Simulation summary

PET-OMat-S (machine-learned potential) predicts that the calcium lanthanum nickel germanide CaLaNi4Ge2 [P-6m2] has an incompressibility of 81 GPa. GGA-PBEsol predicts that Ti3Fe2Ga [P4/mmm] has an incompressibility of 171 GPa. r²SCAN predicts that Cd2SePo [I-42d] has an incompressibility of 42 GPa. EAM (force field) predicts that CoPtNi3 [I4mm] has an incompressibility of 184 GPa.